1. orthorhombic nickel monosilicide (NiSi) in Pmmn, Pd_Ni, 1 in 16: r2SCAN length of lattice vector a 2.979 angstrom, length of lattice vector b 3.293 angstrom, lattice parameter c 4.692 angstrom, average distance from the dopant site to its 6 nearest neighbors 2.447 angstrom, relative variation of the volume per atom 1.751 %